Computed values

alpha-quartz SiO2 (P3221), Al on Si's site next to interstitial F, charge -1, spin 1/2, about C1 symmetry, nucleus: F with 1 Si at 1.75 Å and 1 O at 1.99 Å, part of the defect, 1.99 Å from the atom with the most spin / r2SCAN on HSE06 geometries (remark: in a test radical the isotropic part was over 25% off the all-electron value) / a_iso(¹⁹F): 368 MHz / anisotropic hf coupling A_aniso of ¹⁹F (A∥ = A_iso + 2A_aniso): 504 MHz
monoclinic HfO2 (#14), F_O–N_O, charge +1, spin 1/2, on the O site with 3 Hf at a mean 2.08 Å and the O site with 3 Hf at a mean 2.08 Å, about C1 symmetry, nucleus: F with 3 Hf at 2.17 to 2.28 Å and 1 O at 2.48 Å, part of the defect, 2.76 Å from the atom with the most spin / DD-PBE0 on HSE06 geometries (remark: this charge is never the stable one) / a_iso(¹⁹F): 21.1 MHz / anisotropic hf coupling A_aniso of ¹⁹F (A∥ = A_iso + 2A_aniso): 12.4 MHz / site spin magnetisation (Voronoi-cell integration): 0.008 electrons
monoclinic GaInO4Zn (#10), F_O–N_O, Ga and Zn ordered in rows, charge +1, spin 1/2, on the O site with 2 Ga and 2 Zn at a mean 2.03 Å and the O site with 3 In and 1 Zn at a mean 2.12 Å, about Cs symmetry, nucleus: F with 1 Zn at 2.20 Å and 3 In at 2.29 to 2.30 Å, part of the defect, 2.86 Å from the atom with the most spin / DD-PBE0 on HSE06 geometries / a_iso(¹⁹F): 18.6 MHz / anisotropic hf coupling A_aniso of ¹⁹F (A∥ = A_iso + 2A_aniso): 13.7 MHz / site spin magnetisation (Voronoi-cell integration): 0.007 electrons
4H-CSi, B_C–F_i, 4H polytype, charge +1, spin 1/2, on the quasi-cubic site of C, about Cs symmetry, nucleus: F with 1 B at 1.43 Å and 1 Si at 1.68 Å, part of the defect, 1.43 Å from the atom with the most spin / r2SCAN on HSE06 geometries (remark: in a test radical the isotropic part was over 25% off the all-electron value) / a_iso(¹⁹F): 233 MHz / anisotropic hf coupling A_aniso of ¹⁹F (A∥ = A_iso + 2A_aniso): 69.1 MHz
baddeleyite (O2Zr), F_i–H_i, charge -1, spin 1/2, about C1 symmetry, nucleus: F with 3 Zr at 2.11 to 2.48 Å and 2 O at 2.26 to 2.27 Å, part of the defect, 3.43 Å from the atom with the most spin / DD-PBE0 on HSE06 geometries (remark: this charge is never the stable one) / a_iso(¹⁹F): 4.97 MHz / anisotropic hf coupling A_aniso of ¹⁹F (A∥ = A_iso + 2A_aniso): 3.04 MHz / site spin magnetisation (Voronoi-cell integration): 0.004 electrons
wurtzite GaN (P63mc), vacancy of Ga next to interstitial F, charge +1, spin 3/2, about C3v symmetry, nucleus: F with 1 N at 1.46 Å, part of the defect, 2.58 Å from the atom with the most spin / PBEsol on HSE06 geometries (remark: a state with opposed spins is lower; the ground state is unsure; in a test radical the isotropic part was over 25% off the all-electron value) / a_iso(¹⁹F): 155 MHz / anisotropic hf coupling A_aniso of ¹⁹F (A∥ = A_iso + 2A_aniso): -16.0 MHz
α-Al2O3 (#167), F_O–V_Al, charge 0, spin 1, about C1 symmetry, nucleus: F with 3 Al at 1.85 to 2.06 Å, part of the defect, 3.1 Å from the atom with the most spin / HSE06 hybrid DFT (remark: in a test radical the isotropic part was over 25% off the all-electron value) / a_iso(¹⁹F): -0.17 MHz / anisotropic hf coupling A_aniso of ¹⁹F (A∥ = A_iso + 2A_aniso): 3.08 MHz